Simulation summary

Within PET-OMAD-S (machine-learned potential), IrPtZnZr (space group I-4m2, #119) is found to have a shear modulus (Hill average) of 71.45 GPa, a Young's modulus (Hill average) of 191.3 GPa, an elastic constant C11 of 250.4 GPa, an elastic constant C12 of 169.0 GPa, an elastic constant C13 of 166.4 GPa and an elastic constant C33 of 274.1 GPa.
Sn substituting for Si (next to 1 Mo, 5 Pt and 2 Si) in MoPt2Si3 (space group Pmc21) (1 in 12) was studied in r2SCAN+SOC, where its substitution energy equals 1.12 eV.
Ba₄BrSbTe₂(100) (space group I4/mmm, #139) (thickness t = 6.9 Å) was studied in HISS, where its calculated smallest direct gap equals 1.711 eV.
The (11-20) surface of wurtzite CdO (space group P63mc) (9.1 Å film) was studied in SevenNet-l3i5 (machine-learned potential), where its surface energy equals 0.72 J/m2. Experiment gives CdO (Fm-3m) a mean surface energy of 0.5 J/m² (rough surface enthalpy from heat of dissolution of powder, heat of solution calorimetry).
A neutral antimony monovacancy (VSb) (next to 4 Al) in Al₄GaP₂Sb₃ (space group Imm2, #44) (30-atom supercell, elemental reference states) was studied in DFT-HSE06 (remark: doubtful: it includes the strain energy of another functional's geometry), where its defect formation energy equals 3.67 eV.
Al₅Co₂Rh₂Ru(010) (space group Cm, #8) (thickness t = 8.2 Å) was studied in DFT-HSE06 (remark: doubtful: it includes the strain energy of another functional's geometry), where its surface energy equals 2.50 J/m2.
Ir₂Se₃TeZr₁₂ (space group P-6, #174) was studied in PET-OMat-S (machine-learned potential), where its transverse speed of sound in a polycrystal equals 2.342 km/s and its elastic Debye temperature equals 284.8 K.
Mo3ReS5Se3 (space group Cm) was studied in GFN1-xTB (tight binding) (remark: doubtful: it relaxed to a cell whose proportions differ from the given one's by over 8%), where its density of states within about 0.4 eV of the Fermi level equals 0.317 states/eV per atom.
A neutral oxygen monovacancy (VO) in barium aluminum tantalate (space group Fm-3m, #225) (40-atom supercell, elemental reference states) was studied in DFT-r2SCAN, where its defect formation energy equals 7.01 eV.
Within optPBE-vdW, Cu substituting for Nb in AlB2-type NbB2 (space group P6/mmm) (1 in 8) is found to have a density of states within about 0.4 eV of the Fermi level of 0.311 states/eV per atom.
Within r2SCAN+rVV10, the (101) surface of MgZr4Rh5 (space group P4/mmm) (12.7 Å film) is found to have a density of states within about 0.2 eV of the Fermi level of 0.717 states/eV per atom.
ReSi5N8 (space group P1) (far pair) was studied in AK13 (remark: doubtful), where its calculated widest gap near the Fermi level equals 1.466 eV.